Calculated properties

Formula; Space group; Method; Result
Ga12Zn6Pt; R-3; r2SCAN; ρ × λ (worst axis) 16.0 ×10⁻¹⁶ Ω m²
GaZn2La2; Cmmm; r2SCAN; "ρ × λ (worst axis) 18.0 ×10⁻¹⁶ Ω m²; spin polarization P of the electric current 1 %"
Sr2Pt3AgAs4; P-4m2; r2SCAN; ρ × λ (worst axis) 46.5 ×10⁻¹⁶ Ω m²
Sn2ZnLa5; I4/mcm; r2SCAN; "ρ × λ (worst axis) 36.1 ×10⁻¹⁶ Ω m²; spin polarization P of the electric current 2 %"
PtRh6Ni2; C2/m; r2SCAN; "ρ × λ (worst axis) 8.56 ×10⁻¹⁶ Ω m²; spin polarization P of the electric current -30 %"
Sr5Ca2; C2/m; r2SCAN; "ρ × λ (worst axis) 30.9 ×10⁻¹⁶ Ω m²; spin polarization P of the electric current 8 %"
Ti2YSr3O9; P-3m1; r2SCAN; "ρ × λ (worst axis) 82.1 ×10⁻¹⁶ Ω m²; spin polarization P of the electric current -100 %"
Sc2ZrRh3Ge3; Amm2; r2SCAN; ρ × λ (worst axis) 53.2 ×10⁻¹⁶ Ω m²
YB2C; Pbam; r2SCAN; ρ × λ (worst axis) 29.1 ×10⁻¹⁶ Ω m²
Sc5Mo2; I4/mmm; r2SCAN; ρ × λ (worst axis) 281 ×10⁻¹⁶ Ω m²
ordered Mg1.5Zn0.5Pd3; P21/m; r2SCAN; ρ × λ (worst axis) 22.1 ×10⁻¹⁶ Ω m²
PdCo2Sc4; R-3m; r2SCAN; ρ × λ (worst axis) 21.6 ×10⁻¹⁶ Ω m²
Al2InY5; I4/mcm; r2SCAN; "ρ × λ (worst axis) 75.0 ×10⁻¹⁶ Ω m²; spin polarization P of the electric current 15 %"
Cu4MgCa2Si3; P-4m2; r2SCAN; ρ × λ (worst axis) 13.3 ×10⁻¹⁶ Ω m²
La6GeAs3S2; C2/m; r2SCAN+rVV10; ρ × λ (worst axis) 54.3 ×10⁻¹⁶ Ω m²
RuWTa3; Cmcm; r2SCAN; ρ × λ (worst axis) 26.6 ×10⁻¹⁶ Ω m²
CoGdC; P42/mmc; r2SCAN; ρ × λ (worst axis) 39.2 ×10⁻¹⁶ Ω m²
Ga2Zn2Au2Ca; R-3m; r2SCAN; ρ × λ (worst axis) 20.6 ×10⁻¹⁶ Ω m²
Ga4Ba5; C2/m; r2SCAN; "ρ × λ (worst axis) 44.7 ×10⁻¹⁶ Ω m²; spin polarization P of the electric current -4 %"
Sn3Nb4Sc2C3; C2/c; r2SCAN; ρ × λ (worst axis) 38.8 ×10⁻¹⁶ Ω m²
Zn16MgY2; R3m; r2SCAN; ρ × λ (worst axis) 20.8 ×10⁻¹⁶ Ω m²
InLaCa2N; P4/mmm; r2SCAN+rVV10; "ρ × λ (worst axis) 24.1 ×10⁻¹⁶ Ω m²; spin polarization P of the electric current -20 %"
Pt2AuAl2; P4/mbm; r2SCAN; ρ × λ (worst axis) 20.4 ×10⁻¹⁶ Ω m²
Sc6Sb3As2Te; C2/m; r2SCAN; ρ × λ (worst axis) 43.7 ×10⁻¹⁶ Ω m²